Pt(111) with 0.25 ML of adsorbed N
functional: RPBE
remark: the added element's arrangement is assumed
WF: 5.65 eV

hexagonal NTa (P$\bar{6}$m2), (10$\bar{1}$0) cleavage through a layer of substitutional Cu on Ta sites, WC-type structure, 2.95 Cu per nm² or 1 per 4 primitive cells of the plane, neutral cell, cut between atomic planes 1.70 Å apart, with N outermost on one side and Ta on the other, with Cu on the relaxed surface after cleaving
functional: r2SCAN
remark: r2SCAN probably overstates the clean faces' magnetism; the clean faces are a reconstruction, which may need heat to form
WF (of the face with Cu, on the side cut with Ta outermost): 4.56 eV

rhombohedral GeTe (R3m), (0001)-oriented surface, polar rhombohedral structure, 18.4 Å slab, relaxed in the 1×1 cell, cut between atomic planes 2.24 Å apart, with Ge outermost on one side and Te on the other
functional: r2SCAN
remark: may depend on the slab's thickness
WF (on the side cut with Ge outermost): 3.60 eV
WF (on the side cut with Te outermost): 5.03 eV

cubic Rh (Fm$\bar{3}$m), (111) cleavage through a layer of substitutional Nb on Rh sites, 4.0 Nb per nm² or 1 per 4 primitive cells of the plane, neutral cell, cut between atomic planes 2.19 Å apart, with Nb on the relaxed surface after cleaving
functional: r2SCAN
remark: r2SCAN probably overstates the clean faces' magnetism
WF (of the face with Nb): 5.00 eV

W (Im-3m), (701) surface, unreconstructed, vicinal to (100)
functional: r2SCAN+rVV10 on rescaled PBEsol geometries
remark: not checked against measurements
WF: 4.18 eV
experiment: W (Im-3m): work function 4.52 eV (thermionic cathode)

Al(111) with 25% of its top-layer atoms replaced by W
functional: PBEsol
remark: the added element's arrangement is assumed
WF: 4.22 eV

cubic Ni (Fm$\bar{3}$m), (553)-oriented surface, unreconstructed, vicinal to (111)
functional: r2SCAN+rVV10 on rescaled PBEsol geometries
remark: not checked against measurements
WF: 4.71 eV
experiment: Ni (Fm-3m): work function 5.04 eV

cubic Cu (Fm$\bar{3}$m), triangular Cu_15 island on the (111) face, unreconstructed, one layer high on the crystal's own sites, 6×6 cell, bounded by B steps (triangular microfacets)
functional: PBEsol
WF: 4.51 eV

Ir (Fm-3m), (320) surface, unreconstructed, vicinal to (110)
functional: PBEsol
remark: not checked against measurements
WF: 5.03 eV
experiment: Ir (phase not stated): work function 5.4 eV (Richardson work function, thermionic emission)

cubic NTi (Fm$\bar{3}$m), (100) cleavage through a layer of substitutional Cu on Ti sites, 2.79 Cu per nm² or 1 per 4 primitive cells of the plane, neutral cell, cut between atomic planes 2.12 Å apart, with Ti and N outermost on both sides, with Cu on the relaxed surface after cleaving
functional: r2SCAN
WF (of the face with Cu): 3.17 eV

Si$_2$W, (4 3 $\bar{1}$) surface plane, C11b structure, unreconstructed, vicinal to (110), lowest-energy edge termination in PBEsol at midway chemical potentials, whose least coordinated atom is Si with 5 neighbours, stoichiometric
functional: RPBE on rescaled PBEsol geometries
remark: not checked against measurements
WF: 4.28 eV

tetragonal Al$_3$Ta (I4/mmm), (101)-oriented surface, D022 structure, 17.5 Å slab, relaxed in the 1×1 cell, cut between atomic planes 0.87 Å apart, with Al outermost on both sides
functional: r2SCAN
remark: r2SCAN probably overstates the clean faces' magnetism
WF (the lower of its 2 distinct values): 3.84 eV
WF (the higher of its 2 distinct values): 4.52 eV

hexagonal Co (P6$_3$/mmc), (30$\bar{3}$2)-oriented surface, unreconstructed, terrace ending in a close pair of planes, vicinal to (10-11), second lowest-energy edge termination in PBEsol, whose least coordinated atom is Co with 6 neighbours
functional: LDA on rescaled PBEsol geometries
remark: not checked against measurements
WF: 4.98 eV
experiment: Co (phase not stated): work function 5 eV (typical literature value)